When a surface Ru atom (bonded to 6 Al and 4 Ru, and to Mo of the adsorbate; 0.2 Å below the adsorbate-free surface's top heavy atom) beside reacted MoF6 (split into F5Mo (on Al and Ru) and F (on Al and Ru)) on clean RuAl(110) (adsorbed at a surface density of 1.00 × 10¹⁴ per cm²) is calculated with PBEsol ΔSCF on r²SCAN+rVV10 geometries (remark: its lab check passed, but had no case like this; other products may be lower), the ΔE$_B$(Ru 3d5/2) relative to the substrate line is 0.77 eV.